With r2SCAN+rVV10, we obtain for vacancy-compensated Hf-doped AlN in the layered hexagonal phase, kept flat, with 6.25% Hf and 2.08% vacancies per cation site (lattice-matched in plane to wurtzite (0001), biaxially strained by +3%, one SQS supercell (Al44Hf3N48)) an effective coordination number of aluminum of 4.1, an average bond distance of Al to its bonded neighbors of 1.897 Å, an effective coordination number of hafnium of 4.7, an average bond distance of Hf to its bonded neighbors of 2.043 Å, an effective coordination number of nitrogen of 4.0 and an average bond distance of N to its bonded neighbors of 1.904 Å.
With r2SCAN+rVV10, we obtain for zinc blende AlN with Li on 12.5% of the cation sites and P on 12.5% of the cation sites (stress-free, one quasi-random Al36Li6P6N48 cell) an effective coordination number of aluminum of 3.8, an average bond distance of Al to its bonded neighbors of 1.874 Å, an effective coordination number of phosphorus of 3.6, an average bond distance of P to its bonded neighbors of 1.665 Å, an effective coordination number of lithium of 3.7 and an average bond distance of Li to its bonded neighbors of 1.997 Å.
With r2SCAN+rVV10, we obtain for rocksalt-structured AlN with 12.5% of its cation sites taken by Be and 12.5% by Zr (σ = 0, single SQS configuration, Al36Be6Zr6N48) an effective coordination number of aluminum of 5.8, an average bond distance of Al to its bonded neighbors of 2.032 Å, an effective coordination number of zirconium of 5.7, an average bond distance of Zr to its bonded neighbors of 2.148 Å, an effective coordination number of beryllium of 3.0 and an average bond distance of Be to its bonded neighbors of 1.734 Å.